Simulation summary

Calculations on monoclinic GeC$_{3}$O$_{8}$ in C2 (+3% [100] uniaxial strain) with DFT-LDA yield a hole effective mass (harmonic mean over directions) of 1.944 m₀. Calculations on monoclinic LaAgSeTe in P2$_{1}$/c with PBEsol+D3(BJ) yield a hole effective mass (harmonic mean over directions) of 0.302 m₀, a Hill shear modulus of 30.24 GPa, a polycrystalline Young's modulus (Hill) of 78.12 GPa, a Hill-averaged Poisson ratio of 0.292 and a longitudinal sound velocity v$_{l}$ (polycrystalline) of 3.681 km/s. Calculations on wurtzite-derived zinc silicon nitride (at 15 GPa) with DFT (PBEsol) (remark: doubtful) yield a hole effective mass (harmonic mean over directions) of 1.110 m₀. With r2SCAN meta-GGA, we obtain for trigonal potassium hexafluorogermanate (K$_{2}$GeF$_{6}$) in P-3m1 (-0.75% [0001] uniaxial strain) (remark: doubtful) a hole effective mass (harmonic mean over directions) of 6.330 m₀. Calculations on GaAlN2 in P3m1 (+2% uniaxial strain along [0001]) with MS2 yield a hole effective mass (harmonic mean over directions) of 0.563 m₀, an E(ε) − E(0) of 4.624 meV per atom and a uniaxial stress σ (positive in tension) of 6.835 GPa. With vdW-DF, we obtain for orthorhombic W$_{3}$MoSe$_{8}$ in Pmm2 ((010) in-plane biaxial strain of +1.5%) a hole effective mass (harmonic mean over directions) of 0.756 m₀. With PBE+D3(BJ), we obtain for orthorhombic ZnCdSeTe in Pmm2 (+2% [010] uniaxial strain) a hole effective mass (harmonic mean over directions) of 0.174 m₀. With PW91, we obtain for aluminum nitride (AlN) (+3.6% [0001]/[11-20] shear strain) a hole effective mass (harmonic mean over directions) of 0.705 m₀, an E(ε) − E(0) of 4.840 meV per atom and a shearing stress of 4.014 GPa. Calculations on trigonal SiGe in P3m1 (+2.25% [1-100]/[0001] shear strain) with rSCAN yield a hole effective mass (harmonic mean over directions) of 0.160 m₀. With DFT (PBEsol), we obtain for YSc2InN4 in P2/m (+3.6% biaxial strain in the (001) plane, other dimensions held) a hole effective mass (harmonic mean over directions) of 0.372 m₀, an E(ε) − E(0) of 42.58 meV per atom and a direction-averaged in-plane stress σ$_{ip}$ (positive for tension) of 14.46 GPa. With DFT (PBE), we obtain for hexagonal K$_{5}$AgS$_{3}$ in P-62m ((0001) in-plane biaxial strain of +0.5%) (remark: doubtful) a hole effective mass (harmonic mean over directions) of 4.585 m₀. With DFT (PBEsol), we obtain for tetragonal barium aluminum tantalate (Ba$_{2}$AlTaO$_{6}$) in P4/mmm (+5.4% [100]/[001] shear strain) (remark: doubtful) a hole effective mass (harmonic mean over directions) of 1.429 m₀. With DFT (PBEsol), we obtain for ZrSi2N4 in P21/m (remark: doubtful) a hole effective mass (harmonic mean over directions) of 1.490 m₀. Calculations on cubic SbNa3 in Fm-3m with DFT-LDA yield a hole effective mass (harmonic mean over directions) of 0.121 m₀. With rSCAN, we obtain for Zn4Te3S in P-43m (-2.4% biaxial strain in the (001) plane) a hole effective mass (harmonic mean over directions) of 0.252 m₀. With r2SCAN meta-GGA, we obtain for tetragonal SnGeO$_{4}$ in I-4 (lattice fixed to that of SnSiO$_{4}$) (remark: doubtful) a hole effective mass (harmonic mean over directions) of 3.618 m₀. Calculations on rhombohedral GaAl$_{6}$N$_{7}$ in R3m with r2SCAN+D3(BJ) yield a hole effective mass (harmonic mean over directions) of 0.730 m₀. With r2SCAN meta-GGA, we obtain for rhombohedral CsHgAs$_{3}$O$_{6}$ in R3 (+2% biaxial strain in (0001), no Poisson relaxation) a hole effective mass (harmonic mean over directions) of 0.949 m₀, an E(ε) − E(0) of 2.094 meV per atom and a direction-averaged in-plane stress σ$_{ip}$ (positive for tension) of 1.029 GPa. With DFT (PBE), we obtain for tetragonal Rb$_{3}$TiF$_{7}$ in P4/mbm (-1% [100] uniaxial strain) (remark: doubtful: the differences between the cells may be largely numerical noise or rounding) a hole effective mass (harmonic mean over directions) of 5.001 m₀. Calculations on monoclinic Zr$_{2}$SnPtS$_{8}$ in C2/m (+2.4% biaxial strain in (100), no Poisson relaxation) with GFN1-xTB (tight binding) yield a hole effective mass (harmonic mean over directions) of 0.961 m₀, an E(ε) − E(0) of 6.276 meV per atom and a direction-averaged in-plane stress σ$_{ip}$ (positive for tension) of 2.000 GPa. Calculations on monoclinic InAl$_{5}$N$_{6}$ in Cm (+2.4% biaxial strain in (100), no Poisson relaxation) with vdW-DF-cx (remark: doubtful) yield a hole effective mass (harmonic mean over directions) of 0.927 m₀. Calculations on trigonal InAl$_{3}$P$_{2}$As$_{2}$ in P3m1 (lattice fixed to that of GaAl$_{3}$P$_{2}$As$_{2}$) with DFT (PBEsol) yield a hole effective mass (harmonic mean over directions) of 0.276 m₀. Calculations on orthorhombic GeSc$_{2}$Se$_{2}$Te$_{2}$ in Imm2 with DFT (PBE) (remark: doubtful: the gap is so narrow that the bands may be inverted) yield a hole effective mass (harmonic mean over directions) of 0.248 m₀. With WC, we obtain for rhombohedral barium titanate in R3m a hole effective mass (harmonic mean over directions) of 1.145 m₀.